At the HSE03 level, ZrNi2Cu3 [P6/mmm, #191] shows a frequency of the lowest Γ-point optical mode (negative values denote imaginary frequencies) of 18.12 cm⁻¹.
At the SOGGA level, LaAgMgGa4 [P4/mmm, #123] shows a frequency of the lowest Γ-point optical mode (negative values denote imaginary frequencies) of 54.14 cm⁻¹.
At the PET-OMat-S (machine-learned potential) level, ScRhNiIn [F-43m, #216] shows a frequency of the lowest Γ-point optical mode (negative values denote imaginary frequencies) of 125.9 cm⁻¹.
At the HSE06 level, ZnInF6 [R-3] (+5.4% shear strain between [0001] and [1-100]) shows a frequency of the lowest Γ-point optical mode (negative values denote imaginary frequencies) of 30.71 cm⁻¹.